Calculated properties

antiparallel bilayer of BN midway between Ab Ba and Ab Cb stacking, stacking written from the bottom layer up, anion sites capitalized by rev-vdW-DF2 in Quantum ESPRESSO on VASP's geometries (remark: not checked against measurements; sensitive to the choice of valence shells) => energy relative to Ab Ba stacking 5.23 meV per unit cell